Simulation summary

Compound	Space group	System	Functional	Remark	Result
As2Se3	C2/m	-	r2SCAN+rVV10 and r2SCAN	-	effective longitudinal optical phonon frequency 20 meV
barium zinc antimonide BaZn2Sb2	Pnma	300 K	r2SCAN+rVV10	-	cutoff frequency for 50% of the phonon heat transport in 100 nm grains 46 cm-1; cutoff frequency for 90% of the phonon heat transport in 100 nm grains 97 cm-1
magnesium nickel oxide Mg2NiO3	C2/m	300 K	r2SCAN+U	-	a-axis κph within one 100 nm crystallite 14 W/m-K; κL ∥ b (within one 100 nm grain) 12 W/m-K; c-axis κph within one 100 nm crystallite 12 W/m-K
bismuth gallium aluminum selenide BiGaAl2Se6	C2/c	-	r2SCAN and r2SCAN+rVV10	-	high-frequency dielectric constant 6.30; phonon contribution to the static permittivity 6.51; refractive index 2.51; n_max − n_min 0.482; normal-incidence reflectance below the band gap 0.185; electronic contribution to the polarizability 43.1 Å³ per formula unit
barium yttrium scandium sulfide Ba2YScS5	Cmc21	-	r2SCAN+rVV10 and r2SCAN	-	maximum longitudinal piezoelectric modulus e 0.29 C/m2; piezoelectric coefficient d33 maximized over crystal orientation 4.2 pC/N; max. shear d coefficient 8.4 pC/N; hydrostatic d coefficient magnitude 3.8 pC/N; maximum longitudinal piezoelectric voltage coefficient g33* 35.7 mV m/N; square of the maximum thickness-mode electromechanical coupling factor 0.8 %
YbMgNiH4	P213	-	r²SCAN	-	Yb RMS displacement per axis at 0 K 0.045 Å; Mg RMS displacement per axis at 0 K 0.056 Å; Ni RMS displacement per axis at 0 K 0.045 Å; H RMS displacement per axis at 0 K 0.143 Å
barium gallium aluminum telluride BaGaAlTe4	P4/nbm	600 K	r2SCAN+rVV10	-	median MFP of heat-carrying phonons 20 nm; v_median of heat-carrying phonons 1.6 km/s; median τ of heat-carrying phonons 11 ps
barium calcium magnesium arsenide BaCaMgAs2	Cmc21	valence-band holes	r2SCAN + SOC	The undoped crystal's own electrons and holes change the coefficient by 10 μV/K or more up to 10¹⁸ per cm³ at 900 K, and the second set's often at heavier doping and lower temperature too. Those values hang on the gap, and on giving electrons and holes the same relaxation time. r2SCAN usually makes a gap too narrow. HSE06 gives these bands a gap of 1.19 eV	thermoelectric power at 900 K and a carrier density of 1e+18 cm⁻³ 556 uV/K; thermoelectric power at 900 K and a carrier density of 1e+19 cm⁻³ 396 uV/K; thermoelectric power at 900 K and a carrier density of 1e+20 cm⁻³ 214 uV/K; thermoelectric power at 900 K and a carrier density of 1e+21 cm⁻³ 86 uV/K
Ni4TiGeO8	F-43m	-	r2SCAN+U	-	mean Ni on-site force constant 214 N/m; mean Ti on-site force constant 506 N/m; mean Ge on-site force constant 495 N/m; mean O on-site force constant 226 N/m
rubidium scandium oxide Rb3ScO3	C2/m	-	r²SCAN	has imaginary modes; without LO-TO splitting	maximum zone-center phonon frequency (no LO-TO splitting) 637 cm-1
GeSbTe3	R3m	-	r²SCAN	-	EPC constant λ 0.55; partial λ of the lowest three phonon branches relative to λ_tot 43 %; critical temperature for superconductivity 0.74 K; Tc^aniso 0.82 K; Tc (McMillan) 0.88 K; superconducting transition temperature from the Allen–Dynes formula 0.91 K
TmCuSn intermetallic	P63/mmc	valence-band holes	r2SCAN + SOC	The undoped crystal's own electrons and holes change the coefficient by 10 μV/K or more up to 10²¹ per cm³ at 300 K, up to 10²¹ at 600 K and up to 10²¹ at 900 K, and the second set's often at heavier doping and lower temperature too. Those values, of which some even have their sign reversed, hang on the overlap, and on giving electrons and holes the same relaxation time. r2SCAN can close a real gap. In the DFT code and without spin-orbit coupling, HSE06 gives these bands no gap	thermoelectric power at room temperature and a carrier density of 1e+18 cm⁻³ -2 uV/K; thermoelectric power at room temperature and a carrier density of 1e+19 cm⁻³ -2 uV/K; thermoelectric power at room temperature and a carrier density of 1e+20 cm⁻³ -2 uV/K; thermoelectric power at room temperature and a carrier density of 1e+21 cm⁻³ -2 uV/K